{"compound": "TaW3S8", "space_group": "Pmm2", "system": "-3% biaxial strain in the (010) plane", "method": "rev-vdW-DF2", "mean atomic volume [Å3/atom]": 17.3}
{"compound": "antiperovskite La3AlC", "system": "under +3.6% shear between [110] and [001]", "method": "DFT (PBEsol)", "electronic density of states near the Fermi level (within about 0.2 eV) [states/eV per atom]": 0.794, "strain energy Es [meV atom⁻¹]": 3.626, "shear stress τ [GPa]": 1.215}
{"compound": "HfZr2TiO8", "space_group": "C222", "system": "-3% biaxial strain in the (001) plane", "method": "DFT (PBEsol)", "mean atomic volume [Å3/atom]": 13.1}
{"compound": "CdHg2SeTe2", "space_group": "P3m1, #156", "method": "DFT (PBE)", "lowest optical-branch frequency at the BZ center (negative for an imaginary mode) [1/cm]": 19.91}
{"compound": "BP", "space_group": "P63mc", "system": "on the lattice of BAs", "method": "DFT (LDA)", "computed E_gap [eV]": 1.32, "measured": "unstrained BP (F-43m): band gap = 2.0 eV (298 K)"}
{"compound": "RbScCoF6", "space_group": "Imma, #74", "method": "PBE+U", "mean atomic volume [Å3/atom]": 17.3}
{"compound": "Ba2Cr2O5", "space_group": "Pbam", "method": "PBE+U", "lattice parameter along the a axis [angstrom]": 5.804, "length of lattice vector b [angstrom]": 11.41, "cell length c [angstrom]": 3.992}
{"compound": "Co2PtNi", "space_group": "Cmmm, #65", "method": "PW91", "computed E_gap [eV]": 0.00}
{"compound": "AgNbCl6", "system": "ultrathin sheet", "method": "HSE06@PBE", "EA [eV]": 4.67}
{"compound": "Cu3GaN", "space_group": "Pm-3m, #221", "method": "WC", "electronic density of states near the Fermi level (within about 0.2 eV) [states/eV per atom]": 0.374}
{"compound": "Pb2ZrSnO6", "space_group": "I4mm, #107", "method": "DFT (PBEsol)", "direction-averaged hole mass mh (harmonic mean) [mₑ]": 0.653}
{"compound": "Sr2MnFeO6", "space_group": "P4/mmm, #123", "system": "+1.5% (001) biaxial strain", "method": "DFT (PBE)", "largest on-site spin moment [μB]": 3.453}